Calculated properties

With PBE+SOC, we obtain for AlTi3Si2 [P63/mmc, no. 194] an electronic DOS in a window of about ±0.4 eV centered on the Fermi energy of 0.605 states/eV per atom.
Calculations on Zn3Al2Ge3N8 [Cmm2] with PBE+D3 (remark: doubtful) yield an electronic DOS in a window of about ±0.4 eV centered on the Fermi energy of 0.025 states/eV per atom.
With r²SCAN+D3(BJ), we obtain for Mo4S5SeTe2 [P3m1] (at 2 GPa) an electronic DOS in a window of about ±0.4 eV centered on the Fermi energy of 0.082 states/eV per atom.
Calculations on Al4W [Cm, no. 8] (under uniaxial strain of +1% in the [001] direction) with GGA-PBEsol (remark: doubtful) yield an electronic DOS in a window of about ±0.4 eV centered on the Fermi energy of 0.283 states/eV per atom.
With r²SCAN, we obtain for MoTa5N6 [Pmm2, no. 25] an electronic DOS in a window of about ±0.4 eV centered on the Fermi energy of 0.176 states/eV per atom.
Calculations on BiSn5Cu3Au3 [P3m1, no. 156] ((0001)-plane biaxial strain: +2.4%, cell clamped out of plane) with r²SCAN yield an electronic DOS in a window of about ±0.4 eV centered on the Fermi energy of 0.366 states/eV per atom, a strain energy of 13.14 meV per atom and an average in-plane stress (σ_xx + σ_yy)/2 (tensile > 0) of 4.110 GPa.
With r²SCAN, we obtain for ordered Hf0.25Ti0.75Si [Pm, no. 6] an electronic DOS in a window of about ±0.4 eV centered on the Fermi energy of 0.326 states/eV per atom.
Calculations on CoY2SrO5 [Immm, no. 71] (FM state) with revPBE yield an electronic DOS in a window of about ±0.4 eV centered on the Fermi energy of 0.173 states/eV per atom, a spin polarisation of the electronic states near the Fermi level of -45.13 % and a maximum spin magnetic moment on a single atom of 1.741 Bohr magnetons.
Calculations on CrW2O9 [Cmmm, no. 65] with GGA-PBE yield an electronic DOS in a window of about ±0.4 eV centered on the Fermi energy of 0.230 states/eV per atom.
With GGA-PBEsol, we obtain for W2CsN6 [Fd-3m, no. 227] an electronic DOS in a window of about ±0.4 eV centered on the Fermi energy of 0.995 states/eV per atom.
Calculations on HfTi2NbO8 [Cmmm] with r²SCAN (remark: doubtful) yield an electronic DOS in a window of about ±0.4 eV centered on the Fermi energy of 0.285 states/eV per atom and a spin polarisation of the electronic states near the Fermi level of 66.90 %.
Calculations on NiFeO2 [C2/m, no. 12] (under uniaxial strain of -1% in the [010] direction) with RPBE (remark: doubtful: the average over energy may be far from the value at the Fermi level itself, and can even change the other way) yield an electronic DOS in a window of about ±0.4 eV centered on the Fermi energy of 0.737 states/eV per atom.